[LAK with a full core hole on r²SCAN geometries] InGaZnO4 quenched into the amorphous state at 3 K ps⁻¹, O atom (neighbours Zn at 2.00 Å (which has 5 O), Zn at 2.02 Å (5 O), Zn at 2.05 Å (4 O), In at 2.18 Å (5 O)), quenched structure 5, no defects, broadening of 1 eV, energy axis shifted so the ZnO peak matches experiment (remark: not checked against measurements; a learned potential made the glass): O K-edge absorption intensity at the top of peak 1 of 3 (as a cross section) = 0.84 Mb, X-ray absorption cross-section σ at the 2nd of 3 O K-edge peaks = 0.92 Mb, oxygen K-edge X-ray absorption cross section at peak 3 of 3 = 0.38 Mb